DFT results

r2SCAN+rVV10 gives the reaction WF5* + H2 → WHF4* + HF on amorphous SiO<sub>2</sub> (4.1 OH per nm²) that has undergone O-H* + WF<sub>6</sub> → O-WF<sub>5</sub>* + HF (slab cell with a surface area of 1.45 nm²) (remark: not checked against measurements; one patch of a glass that a learned potential made; the reference surface relaxed to a lower form; the slab has a lower form) a barrier height measured from the adsorbed state of 1.64 eV, a TS energy relative to separated reactants of 1.58 eV, a ΔE<sub>rxn</sub> (separated reactants → adsorbed products) of 1.21 eV, an overall reaction energy, separated reactants to separated products of 1.51 eV, an energy of the separated products relative to the separated reactants, with surface annealing of 1.37 eV and a gaseous product desorption energy of 0.31 eV.

HSE06-D3(BJ)//r2SCAN+rVV10 with a CCSD(T) cluster correction gives the reaction SiH3CH3(g) + H* → SiH2CH3* + H2(g) (exchange with a surface group; the two bonds swap partners) at a surface Si atom on hydrogen-terminated Si(001)-2×1 surface (lateral cell size 2.36 nm²) (remark: not checked against measurements) an intrinsic activation energy (adsorbed state to transition state) of 2.78 eV, an E<sub>TS</sub> relative to the separated reactants of 2.46 eV, a backward activation energy from the adsorbed product complex of 2.72 eV and an overall ΔE‡ including the desorption step (greatest rise from any state to any that follows it) of 2.78 eV.